Calculated properties

Calculations on Se_S (site 2 of 2) in Y6SbP2S3 in P-1 (substituted fraction x = 1/9) with OFR2 yield a density of states N(E) averaged over approximately EF ± 0.4 eV of 0.325 states/eV per atom.

Calculations on Ir5VNb2 in Amm2 with revTPSS (remark: doubtful: it includes the strain energy of another functional's geometry) yield an energy of mixing ΔE_mix (reference states: V3Ir5 and Nb3Ir5, both in space group Amm2) of -22.69 meV/atom.

With HSE06, we obtain for Sc substituting for Nb in Y2NbIr3 in P63/mmc (1 in 6) a density of states N(E) averaged over approximately EF ± 0.4 eV of 0.487 states/eV per atom.

With LDA, we obtain for Ag_Zn (site 7 of 7) in Zn7HgS7Te in Pm (substituted fraction x = 1/14) (remark: doubtful: it includes the strain energy of another functional's geometry) a substitution energy E_sub of 1.5 eV.

Calculations on Ru5CrSi4 in P4/mmm with OFR2 (remark: not the ground state; doubtful: it includes the strain energy of another functional's geometry) yield an E_f of -0.5 eV atom⁻¹.

Calculations on La2Rh2In3 in C2/m with r2SCAN+SOC yield a density of states N(E) averaged over approximately EF ± 0.4 eV of 0.607 states/eV per atom.

With HSE06, we obtain for the (100) surface of Zn2VO4 in C2/m (15.2 Å film) an ionization potential (IP) of 6.6 eV.

When WSi2 (hexagonal, P6222) is measured, the band gap is 0.4 eV (film, from temperature dependence of resistivity, resistivity versus temperature). Calculations on tungsten silicide in Cmcm with WC yield a computed VBM–CBM gap of 0.0 eV.

Calculations on V_Li^0 (next to 3 Sb) in Li6AsSb in P-6m2 (24 atoms per supercell) with PBEsol yield a computed E_gap (HOMO-LUMO) of 0.000 eV.

Calculations on lanthanum lutetium oxide in P63/mmc with WC (remark: doubtful: it includes the strain energy of another functional's geometry) yield an E_f of -3.6 eV atom⁻¹.

With HLE16, we obtain for a sheet of 16H polytype of CdI2 in P63mc (1 layer) an ionization potential (IP) of 8.1 eV.

Calculations on a (100) slab of RhHfSi (thickness of about 13 Å, with substitution of the outermost Hf by Nb) with HSE06 yield a WF of 3.5 eV.

Calculations on NiRhBa2(11-20) surface in R3m (6.4 Å slab) with PBEsol yield a surface energy σ of 0.7 J/m^2.

With r²SCAN, we obtain for W_Ti in Pt2Mo5Ti in P-4m2 (substituted fraction x = 1/4) an a-axis lattice constant of 4.988 Å, a unit cell dimension c of 4.991 Å, an avg. dopant–NN distance (14 neighbors) of 2.901 Å and a ΔV_atom/V_atom of -0.074 %.

Calculations on Ce_Re in ReSTe in I-4m2 (substituted fraction x = 1/8) with PBEsol yield a substitution energy E_sub of -1.3 eV.

Calculations on vanadium(IV) oxide in Cmcm with TPSS yield a density of states N(E) averaged over approximately EF ± 0.4 eV of 0.359 states/eV per atom, a spin polarization near the Fermi level of 97.02 % and a maximum site-projected spin moment of 1.661 μB.

With MS1, we obtain for the (010) surface of Pt2B in Fddd (8.6 Å film) (remark: doubtful) a density of states N(E) averaged over approximately EF ± 0.2 eV of 0.355 states/eV per atom.

With r2SCANh, we obtain for V_Br^0 (5-fold site) in Cu2RbBr3 in Cmcm (24 atoms per supercell) (remark: doubtful) a computed largest energy gap near the Fermi level of 1.083 eV.

Calculations on GaBaSbF in P4/nmm with PET-MAD-S 1.6 (machine-learned potential) yield a C11 of 53.89 GPa, a C12 of 55.11 GPa, a C13 of 32.77 GPa, a C33 of 37.86 GPa and a C44 of 21.59 GPa.

Calculations on the (11-20) surface of KNaGe2As2 in P3m1 (3.8 Å film) with TASK yield an ionization potential (IP) of 3.1 eV.

Calculations on V_Zn^0 (site 1 of 3) in Zn9Mg2Sr in C2/m (relative to the pure elements, supercell of 36 atoms) with HSE06 (remark: doubtful: it includes the strain energy of another functional's geometry) yield a defect formation enthalpy ΔHf of 0.3 eV.

With LDA, we obtain for Sc5As4Se in I4/m a density of states N(E) averaged over approximately EF ± 0.2 eV of 0.229 states/eV per atom.

Calculations on elemental silicon(010) surface in P21/m (film thickness: 11.5 Å, termination: H) with HSE06 yield an ionization potential (IP) of 5.2 eV.

With r²SCAN, we obtain for NaK2I3(100) surface in Immm (7.2 Å slab) an electron affinity (EA) of 1.7 eV.

Calculations on Zn2MgS2Se(100) surface in Imm2 (5.8 Å slab) with rev-vdW-DF2 yield an electron affinity (EA) of 3.8 eV.

With HSE06+D3(BJ), we obtain for Cl substituting for S (site 2 of 10) in Hf2Zr2VS10 in P3m1 (1 in 30) (remark: doubtful: the moment doesn't fit the electron count, so bands are partly filled on this k-mesh) a computed E_gap (HOMO-LUMO) of 0.000 eV, a total spin magnetic moment of the cell of 2.5 μB and a maximum site-projected spin moment of 1.482 μB.

With r2SCAN+rVV10, we obtain for a neutral Pt-on-Ta antisite in TaPtS2Se2 in P3m1 (24-atom cell) a density of states N(E) averaged over approximately EF ± 0.4 eV of 0.282 states/eV per atom.

Calculations on the (101) surface of V5Ir4Pt in P4/mmm (10.7 Å film) with PBEsol yield a density of states N(E) averaged over approximately EF ± 0.2 eV of 1.046 states/eV per atom.

Calculations on Rh5Ta4Mg(101) surface in P4/mmm (11.4 Å slab) with LDA yield a density of states N(E) averaged over approximately EF ± 0.2 eV of 0.784 states/eV per atom.

Calculations on Se_Te^0 (site 1 of 6) in Mo3WSe2Te6 in Cm (relative to the pure elements, supercell of 24 atoms) with rVV10 yield a defect formation enthalpy ΔHf of -0.6 eV.

With r²SCAN, we obtain for Al3Rh in Cmcm an a-axis lattice constant of 4.253 Å, a lattice constant b of 7.366 Å, a unit cell dimension c of 7.740 Å, a D_calc of 5.036 g/cm^3, a mean NN distance of 2.501 Å and a mean separation ⟨d⟩ between rhodium and its 11 closest neighbors of 2.654 Å.

Calculations on La4N2SSe2 in C2/m with GAM yield a reciprocal of the direction-averaged inverse hole effective mass of 0.728 m₀.